DFT results

We ran r2SCAN on r2SCAN+rVV10 geometries on a C atom (bonded to H, O and C, and to 2 Mo of the surface) of intact adsorbed butanal on Mo(110) with one threefold-site O atom per two top-layer Mo atoms (2×1 periodicity) (coverage 0.89 per nm²) and found that its ground-state Bader charge of C is 0.18 e, its Q_Bader of C (final state, incl. core-hole charge) is -0.63 e and its Bader electron gain ΔN of the adsorbate in response to core ionization (overestimates the transferred charge) is 0.74.
When a C atom (in a molecule with no bond to the surface; bonded to 2 H, N and C; one of 4 alike) of intact adsorbed SiH2(NEt2)2 on α-cristobalite SiO2(101) with 4.9 Q³ silanols/nm² (coverage 0.61 per nm²) is calculated with r2SCAN on r2SCAN+rVV10 geometries, the ground-state Bader charge of C is 0.37 e, the Q_Bader of C (final state, incl. core-hole charge) is -0.75 e, the Bader electron gain ΔN of the adsorbate in response to core ionization (overestimates the transferred charge) is 0.06 and the peak-to-peak variation of the initial-state carbon 1s shift among like atoms is 0.25 eV.